First-principles data

When Mg1 O6 Sr2 Te1 (space group R3̄, #148) is calculated with r2SCAN meta-GGA, the magnetic moment per atom is 0.00 μB/atom.
When Li2 N2 Nb1 (space group P3̄m1, #164) is calculated with r2SCAN+D4, the magnetic moment per atom is 0.00 μB/atom.
We ran r2SCAN meta-GGA on S1 Se3 Zn4 (space group P4̄3m, #215) and found that its magnetic moment per atom is 0.00 μB/atom.
When Ni1 Re3 (space group P6₃/mmc, #194) is calculated with r2SCAN meta-GGA, the magnetic moment per atom is 0.00 μB/atom.